Simulation summary

intermetallic Ta2PtAg3 (space group R-3m) by HSEsol => V/N 16.7 Å³/atom
VMo2AlC2 (vanadium molybdenum aluminum carbide) (space group P6_3/mmc) by SevenNet-0 (machine-learned potential) => V/N 12.0 Å³/atom
Ti3Si4C7 (space group R3m) by PET-OMat-S (machine-learned potential) => V/N 11.7 Å³/atom
intermetallic SrMg6Al2 (space group P4/mmm) by OFR2 => V/N 23.8 Å³/atom
hexagonal Sb2Te (space group P-3m1), biaxial ε∥ = +1%, (0001) plane by rVV10 => V/N 33.9 Å³/atom
PtNiSi (platinum nickel silicide) (space group P4/nmm) by r²SCAN => V/N 12.6 Å³/atom
Zn4SSe3 (space group P3m1) by Stillinger-Weber (force field) => V/N 22.1 Å³/atom
CdGa4P4Se (space group R3m) by vdW-DF-cx => V/N 22.2 Å³/atom